Computed values

With DFT-LDA, we obtain for the (100) surface of Pu₂Rh₂In (P4/mbm) (7.4 Å slab) (remark: doubtful: it includes the strain energy of another functional's geometry) a surface energy of 1.63 J m⁻².
Calculations on the (100) surface of GaSnBi (I4mm) (12.0 Å slab) with DFT (r2SCAN) yield a surface energy of 0.32 J m⁻².
Calculations on the (100) surface of BaCo₂Ga₅ (Immm) (4.0 Å slab) with r2SCAN+rVV10 yield a surface energy of 1.23 J m⁻².
Calculations on the (001) surface of layered perovskite distrontium ruthenate (12.7 Å slab) with SevenNet-0 (machine-learned potential) yield a surface energy of 0.60 J m⁻².
With DFT (r2SCAN), we obtain for the (100) surface of ordered In₀.₆Ga₀.₄Te (C2/m) (10.9 Å slab) a surface energy of 0.28 J m⁻².
Calculations on the (100) surface of MgAg₂GeSe₄ (I4̄) (8.9 Å slab) with DFT (r2SCAN) yield a surface energy of 0.53 J m⁻².
Calculations on the (112̄0) surface of lead(II) selenide (P6₃/mmc) (4.2 Å slab) with sX-LDA (remark: doubtful: it includes the strain energy of another functional's geometry) yield a surface energy of 0.32 J m⁻².
Calculations on the (010) surface of NbRh (P2₁/m) (9.1 Å slab) with hybrid DFT (HSE06) (remark: doubtful: it includes the strain energy of another functional's geometry) yield a surface energy of 2.55 J m⁻².